formula & symmetry & case & functional & remark & result \\
\hline
non-crystalline In-Ga oxide of metal composition In:Ga = 3:1 & - & O atom (bonded to 3 Ga; 2.85 Å from the defect) at an O vacancy (charge 0; the missing O was bonded to 1 In and 2 Ga; nearest metals Ga at 2.0 Å, In at 2.0 Å, Ga at 2.7 Å, Ga at 3.2 Å and In at 3.5 Å) & r²SCAN & such values missed their lab check; a learned potential made the glass & ¹⁷O NMR quadrupolar coupling parameter C_Q 4.71 MHz; η (EFG) 0.61 \\
Sb_4 cluster on the clean AlN(10-10) surface & - & not reacted with the substrate & PBEsol & the same calculation in r2SCAN+rVV10 missed its lab check & energy of the heaped or upright form less the flat-lying form 1.31 eV \\
non-crystalline HfO$_{2}$ with 6.7 surface OH groups per square nanometer & - & MoO2Cl2 adsorbed on a full inhibitor layer of butanethiol (bound by BuSH + OH* → C4H9S* + H2O; 3.3 per nm²), in-plane cell area 1.19 nm² & transition-state theory on HSE06-D3(BJ)//r2SCAN+rVV10 & not checked against measurements; one patch of a glass that a learned potential made; with estimated vibrations & activation energy for molecular desorption from the Arrhenius equation at 400 °C 1.34 eV; log10 of the first-order rate constant for molecular desorption in s⁻¹ at 250 °C 5.0; log10 of the first-order rate constant for molecular desorption in s⁻¹ at 400 °C 7.9; log10 of the first-order rate constant for molecular desorption in s⁻¹ at 550 °C 9.7 \\
low-density a-InGaZnO$_{4}$ model with ρ = 5.53 g·cm⁻³ & - & H atom (neighbours Zn at 1.67 Å (which has 3 O), Zn at 1.67 Å (1 O); nearest O at 2.45 and 2.85 Å) at an O vacancy holding one H (charge -1; as H on metal; the missing O was bonded to 1 In and 2 Zn; nearest metals Zn at 1.2 Å, In at 1.9 Å, Zn at 2.1 Å, Ga at 3.1 Å and Zn at 3.7 Å) & HSE06 on r2SCAN geometries & such values missed their lab check, which had only other elements; a learned potential made the glass; metals trap two of the electrons, and in HSE06 such forms are almost never as stable as charge +1; includes a lasting rearrangement of the glass & nuclear quadrupole coupling constant C_Q of ²H 0.056 MHz; η (EFG) 0.53 \\
CF$_{2}$ on fluorinated rutile SnO$_{2}$(110) (4.7 terminal F and 4.7 bridging F per nm²) & - & non-dissociative adsorption, θ = 0.78 nm⁻² & r2SCAN+rVV10 & not checked against measurements; depends on the slab's thickness; at best metastable, as a reacted form is lower in r2SCAN+rVV10; a bond of the surface opens & energy of adsorption, negative when adsorption is favorable -0.85 eV \\
amorphous hydrogenated silicon carbide (a-SiC:H) containing 42 at.% hydrogen (Si$_{40}$C$_{44}$H$_{60}$ model) & - & reaction Si-H + H2 → Si-H + H2 of one molecule with one Si-H bond, a single 1.5 Å bond taken as typical, Si under attack has 1 Si–H and 3 Si–C bonds, leaving H is bonded to 1 Si & r2SCAN on r2SCAN+rVV10 geometries & barely checked against measurements; the glass is a bond-switching model; other bonds change too; probably about 0.2 eV too low, to judge by coupled cluster on molecules & transition-state energy relative to the gas-phase molecule and pristine glass 2.66 eV; E$_{a}$ (from the molecule's lowest state next to the bond) 2.12 eV \\
near-interface V_O at Si(001)/SiO$_{2}$, interface model 2 & - & 1.4 Å into the amorphous SiO2 from interface 1, total charge 0, reaction: Si-Si + H2O → Si-OH + H-Si & r²SCAN & one path at one site in one model; the reactants have a lower arrangement; not checked against measurements & activation barrier in the forward direction 1.32 eV; reaction energy ΔE$_{r}$ (E$_{FS}$ − E$_{IS}$) -0.97 eV \\
non-crystalline Al$_{2}$O$_{3}$ with 7.2 surface OH groups per square nanometer & - & trimethylgallium adsorbed on a full inhibitor layer of aniline (bound by aniline + OH* → C6H6N* + H2O; 4.5 per nm²), less one molecule per cell,, in-plane cell area 1.11 nm² & rev-vdW-DF2//r2SCAN+rVV10 & not checked against measurements; one patch of a glass that a learned potential made; the slab has a lower form & adsorption energy for molecular (undissociated) adsorption, negative if favourable -0.77 eV \\
TiSi & Pnma & F diffusing interstitially, along the fastest direction [010], p(F$_{2}$) = 1 bar, assuming a dilute solution and no compound formation & r2SCAN + harmonic transition-state theory & not checked against measurements & log₁₀ of the permeability Φ (atoms m⁻¹ s⁻¹) at 800 °C 16.6 \\
the gas-phase dissociation InH(OH2)⁺ → In(OH2) + H⁺ & - & - & ωB97M-V//ωB97X-D3(BJ) & not checked against measurements & 0 K dissociation energy 8.87 eV \\
NH$_{2}$/NH-terminated β-Si$_{3}$N$_{4}$(0001) (6.0 NH$_{2}$/nm², 6.0 NH/nm²) & - & etch step (*N)2(*NH)SiF + H2S(g) → (*N)2SiF(SH)···*NH2 (H2S adding across the Si-N back bond (to *NH)), A$_{cell}$ = 1.50 nm² & r2SCAN+rVV10 & - & highest occupied orbital energy of the initial slab on the absolute vacuum scale -4.42 eV; energy of the lowest unoccupied state of the initial slab, referenced to vacuum -0.56 eV; change in the slab's outward dipole per simulation cell from the unreacted surface to the products before desorption -0.25 e Å \\
a-In–Ga–Zn–O with cation ratio In:Ga:Zn = 2:1:1 & - & O atom (bonded to 3 In at 2.08 to 2.25 Å), melt-quench model no. 6, without defects & HSE06 on r2SCAN geometries & such values missed their lab check; a learned potential made the glass & ¹⁷O NMR quadrupolar coupling parameter C_Q 3.83 MHz \\